Computed values

When Nb2Mo2CN3 (P3m1) (at 1.5 GPa) is calculated with DFT (r2SCAN), the V/N is 10.6 Å^3/atom.
We ran DFT (PBEsol) on monoclinic Li$_{5}$AgS$_{4}$ (C2/m) and found that its onset energy of strong light absorption (abs. coeff. 10/μm) is 1.041 eV, its R(589 nm) is 25.60 %, its refractive index at a wavelength of 589 nm is 1.736, its k (589 nm) is 1.359, its refractive index at a wavelength of 193 nm is 2.342 and its k (193 nm) is 1.061.
When trigonal Ba$_{2}$NiLi$_{3}$Si$_{2}$ (P3m1) is calculated with r2SCAN+rVV10, the E$_{form}$ is -0.29 eV/atom.
When triclinic C$_{14}$H$_{12}$N$_{2}$O$_{4}$ (P$\bar{1}$) (under 6 GPa) is calculated with PET-OMAD-S+D3(BJ) (machine-learned potential), the lowest optical phonon frequency at Γ (imaginary shown as negative) is 116.4 1/cm.